Relaxed structures from a DFT study of Co at the coincidence interface of Mo(110) with TiN(001)

They can include metastable forms and reference structures, such as a clean host or a free molecule. Learned potentials proposed many of the starting structures, and made any amorphous part.

A periodic cell (CoMo70N40Ti40, net moment 0.9 μB), relaxed in r2SCAN with the first 32 atoms held:
151
Lattice="8.1857 0 0 1.819 10.29 0 0 0 22.2019" pbc="T T T"
N 4.09 0.006 18.455
N 6.087 2.063 18.514
N 3.911 8.24 18.514
N 8.182 0.006 18.633
Ti 6.169 0.065 18.627
Ti 4.034 2.012 18.583
Ti 6.021 4.099 18.626
Ti 3.978 6.204 18.626
Ti 5.964 8.291 18.583
Ti 3.829 10.238 18.627
N 2.019 2.012 18.674
Ti 8.172 2.114 18.725
N 4.009 4.093 18.707
N 8.087 4.115 18.713
Ti 1.993 4.153 18.685
N 1.911 6.188 18.713
N 5.989 6.21 18.707
Ti 8.005 6.15 18.685
Ti 1.826 8.189 18.725
N 7.979 8.291 18.674
Mo 4.085 3.926 20.912
Mo 5.914 6.377 20.912
Mo 2.296 1.406 21.02
Mo 7.702 8.897 21.02
Mo 7.676 1.219 21.227
Mo 5.025 1.287 21.184
Mo 6.89 3.856 21.203
Mo 3.109 6.447 21.203
Mo 4.973 9.016 21.184
Mo 2.322 9.084 21.227
Mo 1.296 3.853 21.275
Mo 8.702 6.45 21.275
Mo 4.089 0.008 1.06
Mo 3.175 2.607 1.11
Mo 5.879 2.583 1.096
Mo 2.301 5.147 1.149
Mo 4.999 5.152 1.093
Mo 7.695 5.159 1.15
Mo 4.117 7.723 1.097
Mo 6.821 7.697 1.109
Mo 1.369 0.048 1.154
Mo 0.457 2.555 1.171
Mo 9.539 7.75 1.172
Mo 8.627 10.256 1.153
Mo 2.29 1.289 3.346
Mo 4.995 1.299 3.343
Mo 4.093 3.87 3.347
Mo 5.901 6.438 3.348
Mo 4.999 9.007 3.343
Mo 7.705 9.019 3.347
Mo 7.717 1.295 3.357
Mo 1.359 3.865 3.36
Mo 6.809 3.869 3.356
Mo 3.186 6.436 3.355
Mo 8.635 6.441 3.36
Mo 2.277 9.011 3.357
Mo 1.361 0.007 5.569
Mo 4.087 0.008 5.571
Mo 6.812 0.012 5.571
Mo 0.473 2.577 5.562
Mo 3.186 2.589 5.584
Mo 5.913 2.594 5.551
Mo 2.268 5.154 5.576
Mo 4.996 5.153 5.595
Mo 7.725 5.155 5.576
Mo 4.081 7.713 5.551
Mo 6.806 7.717 5.581
Mo 9.52 7.73 5.561
Mo 4.909 8.888 7.745
Mo 2.3 1.279 7.77
Mo 7.736 1.271 7.791
Mo 5.079 1.42 7.754
Mo 1.354 3.809 7.81
Mo 4.098 3.909 7.831
Mo 6.912 3.9 7.773
Mo 3.079 6.409 7.776
Mo 5.892 6.4 7.832
Mo 8.636 6.502 7.813
Mo 2.255 9.042 7.79
Mo 7.695 9.03 7.769
Co 5.898 10.281 9.434
Mo 6.553 0.043 9.973
Mo 8.396 2.373 10.013
Mo 1.616 7.923 10.008
Mo 6.38 7.983 10.047
Mo 3.432 10.278 9.974
Mo 3.657 2.297 10.063
Mo 5.778 4.064 10.101
Mo 2.096 4.559 10.129
Mo 7.915 5.73 10.127
Mo 4.22 6.225 10.1
Ti 4.092 0.003 11.999
N 2.033 -0.001 12.13
N 6.149 0.01 12.132
Ti 6.088 2.066 12.135
Ti 3.916 8.234 12.13
Ti 8.183 0.004 12.179
Ti 1.982 2.091 12.17
N 4.022 2.062 12.177
N 8.137 2.08 12.206
N 1.867 8.222 12.203
N 5.982 8.235 12.168
Ti 8.022 8.209 12.171
N 1.955 4.147 12.294
Ti 3.992 4.149 12.262
N 6.037 4.099 12.257
Ti 8.096 4.108 12.263
Ti 6.011 6.149 12.259
Ti 1.907 6.194 12.257
N 3.966 6.2 12.257
N 8.05 6.152 12.293
N 4.091 0.004 14.238
Ti 6.136 0.012 14.255
N 8.184 0.005 14.307
Ti 4.038 2.046 14.289
N 1.997 2.06 14.331
N 6.089 2.058 14.285
Ti 8.141 2.063 14.317
Ti 1.861 8.237 14.316
N 3.912 8.242 14.283
N 8.003 8.24 14.329
Ti 5.963 8.253 14.288
Ti 3.864 10.289 14.254
Ti 1.957 4.126 14.382
N 3.999 4.119 14.376
Ti 6.04 4.105 14.357
N 8.09 4.121 14.381
N 1.911 6.179 14.38
Ti 3.96 6.195 14.357
N 6.002 6.181 14.374
Ti 8.044 6.175 14.383
N 2.041 0.005 16.443
Ti 4.089 0.006 16.443
N 6.139 0.007 16.443
N 5.956 8.242 16.45
Ti 8.183 0.006 16.481
Ti 1.991 2.05 16.516
Ti 6.098 2.05 16.462
N 4.043 2.059 16.451
N 8.141 2.058 16.493
N 1.951 4.117 16.542
Ti 3.995 4.113 16.533
N 6.049 4.122 16.505
Ti 8.099 4.108 16.517
Ti 1.901 6.194 16.518
N 3.951 6.18 16.504
Ti 6.005 6.19 16.532
N 8.049 6.185 16.542
N 1.858 8.244 16.493
Ti 3.901 8.251 16.46
Ti 8.008 8.252 16.515

A periodic cell (CoMo70N40Ti40, net moment 0.5 μB), relaxed in r2SCAN with the first 32 atoms held:
151
Lattice="8.1857 0 0 1.819 10.29 0 0 0 22.2019" pbc="T T T"
N 4.09 0.006 18.455
N 6.087 2.063 18.514
N 3.911 8.24 18.514
N 8.182 0.006 18.633
Ti 6.169 0.065 18.627
Ti 4.034 2.012 18.583
Ti 6.021 4.099 18.626
Ti 3.978 6.204 18.626
Ti 5.964 8.291 18.583
Ti 3.829 10.238 18.627
N 2.019 2.012 18.674
Ti 8.172 2.114 18.725
N 4.009 4.093 18.707
N 8.087 4.115 18.713
Ti 1.993 4.153 18.685
N 1.911 6.188 18.713
N 5.989 6.21 18.707
Ti 8.005 6.15 18.685
Ti 1.826 8.189 18.725
N 7.979 8.291 18.674
Mo 4.085 3.926 20.912
Mo 5.914 6.377 20.912
Mo 2.296 1.406 21.02
Mo 7.702 8.897 21.02
Mo 7.676 1.219 21.227
Mo 5.025 1.287 21.184
Mo 6.89 3.856 21.203
Mo 3.109 6.447 21.203
Mo 4.973 9.016 21.184
Mo 2.322 9.084 21.227
Mo 1.296 3.853 21.275
Mo 8.702 6.45 21.275
Mo 5.886 2.546 1.097
Mo 3.181 2.568 1.107
Mo 2.308 5.109 1.149
Mo 5.002 5.113 1.092
Mo 4.123 7.686 1.091
Mo 6.825 7.657 1.107
Mo 5.911 10.261 1.06
Mo 1.37 0.009 1.158
Mo 0.461 2.516 1.165
Mo 7.699 5.12 1.153
Mo 9.547 7.709 1.169
Mo 8.631 10.217 1.154
Mo 2.29 1.222 3.342
Mo 5.002 1.224 3.343
Mo 4.112 3.791 3.349
Mo 5.906 6.367 3.348
Mo 5.016 8.932 3.34
Mo 7.719 8.936 3.335
Mo 7.72 1.227 3.361
Mo 1.373 3.788 3.357
Mo 6.823 3.798 3.352
Mo 3.198 6.364 3.353
Mo 8.649 6.363 3.362
Mo 2.293 8.938 3.354
Mo 5.904 10.166 5.532
Mo 0.462 2.477 5.572
Mo 3.194 2.486 5.58
Mo 5.909 2.461 5.575
Mo 2.309 5.035 5.563
Mo 5.024 5.041 5.599
Mo 7.74 5.046 5.551
Mo 1.362 7.624 5.561
Mo 4.101 7.617 5.564
Mo 6.825 7.605 5.585
Mo 3.182 10.187 5.555
Mo 8.65 10.171 5.562
Mo 4.942 1.024 7.675
Mo 8.732 6.32 7.746
Mo 7.741 1.14 7.767
Mo 2.282 1.168 7.782
Mo 1.392 3.697 7.81
Mo 4.162 3.725 7.824
Mo 6.929 3.814 7.796
Mo 3.161 6.267 7.752
Mo 5.928 6.307 7.833
Mo 4.934 8.822 7.821
Mo 7.707 8.829 7.823
Mo 2.277 8.917 7.794
Co 5.924 2.149 9.441
Mo 3.478 2.276 9.968
Mo 8.404 2.4 9.991
Mo 3.593 10.134 9.968
Mo 8.381 10.151 9.977
Mo 2.155 4.602 10.072
Mo 7.749 6.116 10.119
Mo 4.134 6.507 10.12
Mo 1.694 7.895 10.064
Mo 6.131 8.327 10.098
Mo 5.796 4.405 10.172
Ti 6.065 2.125 12.041
Ti 4.071 0.078 12.078
N 6.135 0.071 12.137
Ti 8.178 0.059 12.144
N 4.001 2.131 12.13
N 2.019 0.069 12.177
Ti 1.96 2.136 12.184
N 8.117 2.14 12.158
Ti 3.964 4.216 12.201
Ti 8.078 4.192 12.175
N 1.845 8.278 12.237
Ti 3.887 8.322 12.207
N 5.946 8.325 12.24
Ti 7.988 8.279 12.214
N 1.93 4.216 12.255
N 6.011 4.183 12.26
Ti 1.888 6.246 12.278
N 8.019 6.232 12.282
N 3.935 6.273 12.295
Ti 5.977 6.271 12.292
N 4.076 0.06 14.245
Ti 2.026 0.053 14.296
Ti 6.127 0.066 14.273
N 8.166 0.057 14.3
N 1.983 2.111 14.326
Ti 4.027 2.104 14.278
N 6.075 2.106 14.268
Ti 8.119 2.115 14.269
Ti 6.026 4.149 14.335
Ti 1.841 8.287 14.341
N 3.894 8.287 14.327
Ti 5.946 8.306 14.328
N 7.988 8.288 14.348
Ti 1.94 4.169 14.364
N 3.982 4.165 14.356
N 8.075 4.165 14.35
N 1.891 6.227 14.385
Ti 3.942 6.232 14.375
N 5.986 6.224 14.388
Ti 8.028 6.215 14.377
Ti 4.084 0.034 16.441
N 6.133 0.031 16.447
N 4.037 2.083 16.447
N 2.032 0.031 16.455
Ti 8.174 0.037 16.491
Ti 1.982 2.079 16.501
Ti 6.093 2.076 16.461
N 8.132 2.084 16.48
N 1.943 4.141 16.532
Ti 3.988 4.131 16.539
N 6.041 4.142 16.496
Ti 8.09 4.127 16.521
Ti 1.891 6.208 16.518
N 3.943 6.199 16.512
Ti 5.999 6.205 16.534
N 8.042 6.204 16.539
N 1.85 8.267 16.506
Ti 3.889 8.275 16.465
N 5.949 8.264 16.465
Ti 8.004 8.274 16.513

A periodic cell (CoMo69N40Ti40, net moment 0.9 μB), relaxed in r2SCAN with the first 32 atoms held:
150
Lattice="8.1857 0 0 1.819 10.29 0 0 0 22.2019" pbc="T T T"
N 4.09 0.006 18.455
N 6.087 2.063 18.514
N 3.911 8.24 18.514
N 8.182 0.006 18.633
Ti 6.169 0.065 18.627
Ti 4.034 2.012 18.583
Ti 6.021 4.099 18.626
Ti 3.978 6.204 18.626
Ti 5.964 8.291 18.583
Ti 3.829 10.238 18.627
N 2.019 2.012 18.674
Ti 8.172 2.114 18.725
N 4.009 4.093 18.707
N 8.087 4.115 18.713
Ti 1.993 4.153 18.685
N 1.911 6.188 18.713
N 5.989 6.21 18.707
Ti 8.005 6.15 18.685
Ti 1.826 8.189 18.725
N 7.979 8.291 18.674
Mo 4.085 3.926 20.912
Mo 5.914 6.377 20.912
Mo 2.296 1.406 21.02
Mo 7.702 8.897 21.02
Mo 7.676 1.219 21.227
Mo 5.025 1.287 21.184
Mo 6.89 3.856 21.203
Mo 3.109 6.447 21.203
Mo 4.973 9.016 21.184
Mo 2.322 9.084 21.227
Mo 1.296 3.853 21.275
Mo 8.702 6.45 21.275
Mo 4.099 0.001 1.076
Mo 3.185 2.599 1.123
Mo 5.89 2.576 1.11
Mo 5.008 5.148 1.105
Mo 4.127 7.721 1.109
Mo 6.829 7.695 1.125
Mo 1.378 0.039 1.172
Mo 0.468 2.549 1.181
Mo 2.313 5.143 1.158
Mo 7.704 5.154 1.161
Mo 9.549 7.745 1.185
Mo 8.637 10.251 1.169
Mo 2.309 1.276 3.371
Mo 5.012 1.284 3.372
Mo 7.734 1.283 3.386
Mo 1.375 3.853 3.38
Mo 4.116 3.856 3.366
Mo 6.824 3.859 3.369
Mo 3.205 6.43 3.374
Mo 5.917 6.436 3.373
Mo 8.654 6.436 3.379
Mo 2.3 9.001 3.389
Mo 5.023 8.998 3.381
Mo 7.727 9.005 3.375
Mo 0.482 2.562 5.58
Mo 3.213 2.573 5.611
Mo 5.927 2.566 5.589
Mo 2.309 5.139 5.58
Mo 5.022 5.146 5.611
Mo 7.739 5.142 5.593
Mo 1.371 7.718 5.598
Mo 4.135 7.721 5.612
Mo 6.838 7.713 5.644
Mo 3.218 10.281 5.616
Mo 5.942 10.27 5.623
Mo 8.65 10.279 5.612
Mo 7.746 1.243 7.82
Mo 2.315 1.277 7.803
Mo 1.376 3.805 7.804
Mo 4.126 3.882 7.842
Mo 6.917 3.875 7.783
Mo 3.151 6.41 7.782
Mo 8.72 6.425 7.801
Mo 2.294 9.016 7.811
Mo 5.058 1.333 7.855
Mo 5.935 6.415 7.903
Mo 7.729 8.93 7.915
Mo 5.022 8.972 7.968
Mo 6.426 0.17 9.922
Mo 3.719 2.062 10.017
Mo 8.338 2.472 9.987
Mo 1.752 7.839 10.013
Mo 3.575 10.161 9.972
Mo 5.753 4.072 10.086
Mo 2.174 4.547 10.089
Mo 7.737 5.922 10.06
Mo 4.259 6.271 10.084
Co 5.966 8.182 10.222
Ti 4.073 0.011 12.015
Ti 7.966 8.233 12.046
N 6.124 0.007 12.119
Ti 8.161 0.013 12.084
Ti 1.98 2.093 12.115
Ti 6.073 2.067 12.111
Ti 3.894 8.249 12.129
N 2.013 0.008 12.158
N 4.012 2.06 12.191
N 8.128 2.091 12.176
Ti 3.977 4.141 12.197
N 6.022 4.111 12.246
Ti 8.08 4.138 12.177
Ti 1.882 6.204 12.193
Ti 5.988 6.187 12.204
N 8.016 6.187 12.249
N 1.829 8.241 12.186
N 5.945 8.257 12.192
N 1.942 4.156 12.253
N 3.948 6.206 12.266
N 4.077 0.012 14.222
Ti 2.028 0.009 14.263
Ti 6.126 0.011 14.256
N 8.168 0.013 14.268
N 1.983 2.07 14.303
Ti 4.027 2.054 14.288
N 6.079 2.064 14.268
Ti 8.129 2.072 14.29
Ti 1.945 4.133 14.346
Ti 6.027 4.114 14.334
N 8.078 4.131 14.341
N 1.892 6.189 14.35
Ti 3.945 6.199 14.349
N 5.987 6.187 14.348
Ti 8.026 6.191 14.349
Ti 1.837 8.249 14.285
N 3.891 8.25 14.28
N 7.988 8.247 14.29
Ti 5.947 8.258 14.299
N 3.985 4.127 14.35
N 2.033 0.012 16.439
Ti 4.083 0.01 16.435
N 6.133 0.009 16.433
N 4.036 2.064 16.445
Ti 6.094 2.055 16.449
N 5.95 8.246 16.443
Ti 8.175 0.011 16.477
Ti 1.981 2.058 16.501
N 8.134 2.062 16.477
N 1.943 4.123 16.522
Ti 3.986 4.118 16.529
N 6.042 4.125 16.491
Ti 8.092 4.113 16.504
Ti 1.891 6.195 16.506
N 3.943 6.183 16.497
Ti 6 6.191 16.525
N 8.042 6.188 16.523
N 1.85 8.248 16.476
Ti 3.89 8.254 16.452
Ti 8.004 8.254 16.51

A periodic cell (CoMo70N40Ti40, net moment 0.8 μB), relaxed in r2SCAN with the first 32 atoms held:
151
Lattice="8.1857 0 0 1.819 10.29 0 0 0 22.2019" pbc="T T T"
N 4.09 0.006 18.455
N 6.087 2.063 18.514
N 3.911 8.24 18.514
N 8.182 0.006 18.633
Ti 6.169 0.065 18.627
Ti 4.034 2.012 18.583
Ti 6.021 4.099 18.626
Ti 3.978 6.204 18.626
Ti 5.964 8.291 18.583
Ti 3.829 10.238 18.627
N 2.019 2.012 18.674
Ti 8.172 2.114 18.725
N 4.009 4.093 18.707
N 8.087 4.115 18.713
Ti 1.993 4.153 18.685
N 1.911 6.188 18.713
N 5.989 6.21 18.707
Ti 8.005 6.15 18.685
Ti 1.826 8.189 18.725
N 7.979 8.291 18.674
Mo 4.085 3.926 20.912
Mo 5.914 6.377 20.912
Mo 2.296 1.406 21.02
Mo 7.702 8.897 21.02
Mo 7.676 1.219 21.227
Mo 5.025 1.287 21.184
Mo 6.89 3.856 21.203
Mo 3.109 6.447 21.203
Mo 4.973 9.016 21.184
Mo 2.322 9.084 21.227
Mo 1.296 3.853 21.275
Mo 8.702 6.45 21.275
Mo 4.088 0.008 1.058
Mo 3.173 2.604 1.105
Mo 5.877 2.582 1.091
Mo 2.299 5.146 1.145
Mo 4.997 5.151 1.086
Mo 7.695 5.16 1.144
Mo 4.117 7.724 1.091
Mo 6.82 7.699 1.106
Mo 1.369 0.048 1.152
Mo 0.454 2.553 1.164
Mo 9.54 7.751 1.164
Mo 8.625 10.256 1.151
Mo 2.283 1.293 3.338
Mo 4.984 1.3 3.342
Mo 4.09 3.87 3.335
Mo 6.802 3.87 3.341
Mo 3.187 6.435 3.341
Mo 5.901 6.437 3.335
Mo 5.006 9.005 3.341
Mo 7.707 9.014 3.338
Mo 7.71 1.295 3.35
Mo 1.357 3.864 3.35
Mo 8.633 6.442 3.352
Mo 2.28 9.011 3.35
Mo 4.083 0.008 5.547
Mo 5.874 2.596 5.53
Mo 8.63 2.593 5.533
Mo 4.113 7.709 5.53
Mo 9.542 7.714 5.532
Mo 1.367 0.014 5.555
Mo 6.798 0.004 5.557
Mo 3.164 2.587 5.592
Mo 2.273 5.151 5.557
Mo 4.993 5.153 5.572
Mo 7.713 5.157 5.555
Mo 6.822 7.719 5.591
Mo 7.668 1.344 7.675
Mo 2.311 8.965 7.669
Mo 2.254 1.31 7.789
Mo 4.959 1.354 7.805
Mo 1.315 3.851 7.788
Mo 4.078 3.906 7.827
Mo 6.849 3.901 7.755
Mo 3.139 6.408 7.759
Mo 5.907 6.398 7.825
Mo 8.665 6.466 7.791
Mo 5.018 8.948 7.797
Mo 7.723 9.006 7.79
Co 0.024 0 9.574
Mo 5.928 0.172 10.047
Mo 8.308 2.534 9.961
Mo 1.685 7.764 9.954
Mo 3.798 2.123 10.129
Mo 5.76 4.031 10.103
Mo 2.214 4.468 10.091
Mo 7.798 5.801 10.088
Mo 4.243 6.253 10.101
Mo 6.227 8.179 10.108
Mo 4.119 10.169 10.056
Ti 0.005 0.004 12.053
Ti 8.023 8.208 12.144
N 2.051 0.004 12.193
Ti 4.101 0.002 12.19
N 6.145 0.006 12.192
Ti 1.985 2.092 12.158
Ti 6.097 2.069 12.166
N 8.147 2.075 12.156
Ti 8.105 4.115 12.215
Ti 1.901 6.185 12.21
N 1.864 8.226 12.154
Ti 3.915 8.23 12.161
N 5.985 8.227 12.246
N 4.027 2.073 12.254
N 1.963 4.145 12.28
Ti 3.993 4.149 12.257
N 6.04 4.099 12.273
N 3.967 6.201 12.269
Ti 6.015 6.153 12.25
N 8.044 6.154 12.277
N 0.001 0.005 14.285
Ti 2.037 0.001 14.297
N 4.095 0.005 14.291
Ti 6.152 0.008 14.298
N 2 2.065 14.333
Ti 4.04 2.063 14.322
N 6.098 2.059 14.302
Ti 8.149 2.058 14.3
Ti 1.857 8.242 14.297
N 3.909 8.241 14.298
Ti 5.968 8.237 14.32
N 8.007 8.235 14.328
Ti 1.958 4.13 14.378
N 4 4.125 14.381
Ti 6.045 4.109 14.368
N 8.096 4.117 14.365
N 1.91 6.184 14.363
Ti 3.96 6.193 14.365
N 6.005 6.176 14.378
Ti 8.047 6.172 14.377
Ti 4.091 0.006 16.44
N 2.04 0.008 16.457
N 6.143 0.005 16.457
Ti 8.184 0.005 16.487
Ti 1.987 2.055 16.518
N 4.044 2.063 16.465
Ti 6.107 2.053 16.463
N 8.143 2.058 16.489
N 1.951 4.12 16.538
Ti 3.995 4.117 16.539
N 6.051 4.122 16.509
Ti 8.101 4.109 16.517
Ti 1.9 6.193 16.517
N 3.951 6.18 16.508
Ti 6.008 6.186 16.539
N 8.05 6.183 16.538
N 1.859 8.244 16.488
Ti 3.895 8.249 16.461
N 5.958 8.239 16.464
Ti 8.015 8.247 16.518

A periodic cell (CoMo69N40Ti40, net moment 1.6 μB), relaxed in r2SCAN with the first 32 atoms held:
150
Lattice="8.1857 0 0 1.819 10.29 0 0 0 22.2019" pbc="T T T"
N 4.09 0.006 18.455
N 6.087 2.063 18.514
N 3.911 8.24 18.514
N 8.182 0.006 18.633
Ti 6.169 0.065 18.627
Ti 4.034 2.012 18.583
Ti 6.021 4.099 18.626
Ti 3.978 6.204 18.626
Ti 5.964 8.291 18.583
Ti 3.829 10.238 18.627
N 2.019 2.012 18.674
Ti 8.172 2.114 18.725
N 4.009 4.093 18.707
N 8.087 4.115 18.713
Ti 1.993 4.153 18.685
N 1.911 6.188 18.713
N 5.989 6.21 18.707
Ti 8.005 6.15 18.685
Ti 1.826 8.189 18.725
N 7.979 8.291 18.674
Mo 4.085 3.926 20.912
Mo 5.914 6.377 20.912
Mo 2.296 1.406 21.02
Mo 7.702 8.897 21.02
Mo 7.676 1.219 21.227
Mo 5.025 1.287 21.184
Mo 6.89 3.856 21.203
Mo 3.109 6.447 21.203
Mo 4.973 9.016 21.184
Mo 2.322 9.084 21.227
Mo 1.296 3.853 21.275
Mo 8.702 6.45 21.275
Mo 4.086 0.006 1.073
Mo 3.174 2.602 1.123
Mo 5.878 2.579 1.108
Mo 4.997 5.146 1.106
Mo 4.115 7.719 1.107
Mo 6.819 7.692 1.119
Mo 1.364 0.045 1.167
Mo 0.454 2.552 1.183
Mo 2.3 5.14 1.163
Mo 7.694 5.154 1.162
Mo 9.539 7.744 1.18
Mo 8.625 10.253 1.167
Mo 2.28 1.286 3.369
Mo 4.989 1.292 3.371
Mo 7.708 1.294 3.385
Mo 1.356 3.856 3.387
Mo 4.094 3.857 3.377
Mo 6.802 3.862 3.381
Mo 3.183 6.427 3.373
Mo 5.897 6.43 3.372
Mo 8.633 6.433 3.382
Mo 2.278 9.004 3.38
Mo 5.001 8.999 3.364
Mo 7.706 9.009 3.363
Mo 1.362 0.001 5.596
Mo 4.081 -0.001 5.581
Mo 3.183 2.58 5.626
Mo 5.897 2.58 5.621
Mo 8.633 2.573 5.6
Mo 2.275 5.137 5.607
Mo 4.987 5.135 5.638
Mo 7.71 5.131 5.611
Mo 4.087 7.713 5.584
Mo 6.804 7.704 5.611
Mo 9.53 7.714 5.585
Mo 8.625 10.284 5.595
Mo 2.285 1.294 7.81
Mo 5.018 1.285 7.847
Mo 7.724 1.261 7.809
Mo 1.323 3.822 7.827
Mo 3.109 6.417 7.801
Mo 5.899 6.428 7.822
Mo 8.647 6.467 7.83
Mo 2.26 9.027 7.804
Mo 4.958 8.961 7.846
Mo 7.709 8.995 7.792
Mo 4.127 3.894 7.942
Mo 6.837 3.87 7.87
Mo 6.413 0.117 9.961
Mo 3.719 2.077 9.97
Mo 8.338 2.438 9.993
Mo 1.644 7.869 10.001
Mo 6.258 8.243 10.024
Mo 3.609 10.138 9.953
Mo 2.096 4.583 10.1
Mo 7.837 5.736 10.078
Mo 4.292 6.258 10.07
Co 5.811 4.061 10.211
Ti 4.094 0.015 12.027
Ti 8.186 0.011 12.096
Ti 2.001 2.089 12.082
Ti 6.086 2.084 12.065
Ti 3.916 8.24 12.091
Ti 8.005 8.219 12.113
N 2.036 0.007 12.154
N 6.152 0.02 12.158
N 4.037 2.068 12.162
N 8.146 2.083 12.18
Ti 4.014 4.134 12.191
N 6.042 4.109 12.244
Ti 8.097 4.119 12.211
Ti 1.907 6.192 12.2
N 3.973 6.198 12.243
Ti 6.009 6.169 12.209
N 1.857 8.23 12.188
N 5.975 8.255 12.194
N 1.97 4.144 12.254
N 8.039 6.166 12.265
N 4.092 0.013 14.225
Ti 2.042 0.005 14.26
Ti 6.141 0.017 14.264
N 8.184 0.01 14.271
N 1.999 2.065 14.297
Ti 4.043 2.055 14.284
N 6.094 2.064 14.261
Ti 8.142 2.065 14.287
Ti 1.965 4.125 14.345
N 4.001 4.125 14.342
Ti 3.963 6.194 14.332
Ti 1.859 8.243 14.291
N 3.91 8.245 14.273
N 8.004 8.243 14.306
Ti 5.961 8.258 14.286
Ti 6.041 4.115 14.354
N 8.094 4.124 14.35
N 1.912 6.182 14.352
N 6.003 6.185 14.351
Ti 8.042 6.181 14.363
N 2.041 0.009 16.436
Ti 4.089 0.009 16.433
N 6.14 0.008 16.437
N 4.044 2.062 16.441
N 5.956 8.244 16.445
Ti 8.184 0.009 16.474
Ti 1.99 2.055 16.508
Ti 6.102 2.053 16.457
N 8.142 2.059 16.477
N 1.952 4.119 16.523
Ti 3.993 4.116 16.523
N 6.05 4.122 16.494
Ti 8.102 4.11 16.501
Ti 1.901 6.193 16.507
N 3.951 6.182 16.492
Ti 6.006 6.189 16.524
N 8.05 6.186 16.528
N 1.859 8.246 16.478
Ti 3.897 8.253 16.457
Ti 8.012 8.252 16.506

A periodic cell (CoMo69N40Ti40, net moment 1.7 μB), relaxed in r2SCAN with the first 32 atoms held:
150
Lattice="8.1857 0 0 1.819 10.29 0 0 0 22.2019" pbc="T T T"
N 4.09 0.006 18.455
N 6.087 2.063 18.514
N 3.911 8.24 18.514
N 8.182 0.006 18.633
Ti 6.169 0.065 18.627
Ti 4.034 2.012 18.583
Ti 6.021 4.099 18.626
Ti 3.978 6.204 18.626
Ti 5.964 8.291 18.583
Ti 3.829 10.238 18.627
N 2.019 2.012 18.674
Ti 8.172 2.114 18.725
N 4.009 4.093 18.707
N 8.087 4.115 18.713
Ti 1.993 4.153 18.685
N 1.911 6.188 18.713
N 5.989 6.21 18.707
Ti 8.005 6.15 18.685
Ti 1.826 8.189 18.725
N 7.979 8.291 18.674
Mo 4.085 3.926 20.912
Mo 5.914 6.377 20.912
Mo 2.296 1.406 21.02
Mo 7.702 8.897 21.02
Mo 7.676 1.219 21.227
Mo 5.025 1.287 21.184
Mo 6.89 3.856 21.203
Mo 3.109 6.447 21.203
Mo 4.973 9.016 21.184
Mo 2.322 9.084 21.227
Mo 1.296 3.853 21.275
Mo 8.702 6.45 21.275
Mo 3.18 2.594 1.121
Mo 5.885 2.57 1.108
Mo 5.003 5.14 1.104
Mo 4.121 7.716 1.104
Mo 6.823 7.689 1.119
Mo 5.912 10.289 1.075
Mo 1.371 0.038 1.169
Mo 0.462 2.543 1.181
Mo 2.307 5.135 1.158
Mo 7.699 5.147 1.16
Mo 9.543 7.74 1.18
Mo 8.631 10.247 1.167
Mo 2.294 1.271 3.369
Mo 5.002 1.277 3.373
Mo 7.721 1.276 3.39
Mo 1.369 3.842 3.378
Mo 4.109 3.843 3.37
Mo 6.819 3.847 3.372
Mo 3.193 6.418 3.369
Mo 5.908 6.421 3.364
Mo 8.642 6.424 3.373
Mo 2.286 8.994 3.383
Mo 5.012 8.991 3.367
Mo 7.718 9.002 3.368
Mo 0.47 2.548 5.587
Mo 5.913 2.541 5.617
Mo 3.205 2.554 5.624
Mo 2.285 5.127 5.581
Mo 5.011 5.125 5.608
Mo 7.731 5.123 5.59
Mo 4.108 7.697 5.583
Mo 6.822 7.693 5.602
Mo 9.543 7.705 5.585
Mo 3.195 10.273 5.604
Mo 5.927 10.275 5.601
Mo 8.635 10.268 5.624
Mo 2.297 1.261 7.8
Mo 1.359 3.794 7.819
Mo 6.906 3.844 7.793
Mo 4.111 3.867 7.84
Mo 3.121 6.398 7.776
Mo 5.924 6.383 7.844
Mo 8.676 6.446 7.805
Mo 4.986 8.927 7.841
Mo 2.3 9 7.806
Mo 7.735 8.979 7.833
Mo 7.739 1.214 7.858
Mo 5.036 1.298 7.937
Co 6.342 0.116 10.038
Mo 3.666 2.098 10.027
Mo 8.374 2.463 9.97
Mo 1.642 7.867 9.993
Mo 6.262 8.303 10.023
Mo 3.667 10.127 9.97
Mo 5.736 4.075 10.09
Mo 2.174 4.567 10.08
Mo 7.774 5.843 10.097
Mo 4.276 6.312 10.069
Ti 4.077 0.017 12.068
N 6.139 0.025 12.132
Ti 8.158 0.025 12.066
Ti 1.977 2.092 12.124
Ti 6.082 2.061 12.1
N 8.129 2.083 12.145
Ti 7.993 8.236 12.12
Ti 3.901 8.262 12.133
N 2.014 0.017 12.171
N 4.018 2.062 12.172
N 6.027 4.112 12.248
Ti 8.088 4.13 12.188
Ti 3.983 4.154 12.205
Ti 1.89 6.209 12.185
Ti 5.995 6.196 12.203
N 1.838 8.248 12.172
N 5.963 8.266 12.206
N 1.948 4.159 12.254
N 3.953 6.221 12.25
N 8.028 6.178 12.268
N 4.082 0.018 14.235
Ti 2.028 0.013 14.271
Ti 6.135 0.018 14.297
N 8.176 0.017 14.261
N 1.988 2.073 14.305
Ti 4.037 2.061 14.278
N 6.085 2.07 14.263
Ti 8.131 2.072 14.277
N 3.991 4.131 14.349
Ti 6.031 4.118 14.333
N 8.084 4.13 14.344
N 1.9 6.193 14.349
Ti 3.951 6.204 14.343
N 7.995 8.249 14.307
Ti 1.846 8.257 14.285
N 3.899 8.254 14.282
Ti 5.955 8.265 14.297
Ti 1.951 4.136 14.353
N 5.994 6.19 14.354
Ti 8.034 6.185 14.356
N 2.036 0.013 16.441
Ti 4.087 0.013 16.432
N 6.137 0.012 16.443
N 4.038 2.068 16.446
N 5.952 8.246 16.45
Ti 8.179 0.013 16.48
Ti 1.984 2.061 16.502
Ti 6.098 2.058 16.451
N 8.137 2.064 16.474
N 1.946 4.124 16.523
Ti 3.989 4.12 16.522
N 6.045 4.128 16.492
Ti 8.096 4.114 16.501
Ti 1.895 6.195 16.511
N 3.947 6.185 16.495
Ti 6.003 6.191 16.531
N 8.046 6.188 16.527
N 1.854 8.25 16.478
Ti 3.891 8.255 16.453
Ti 8.009 8.254 16.503
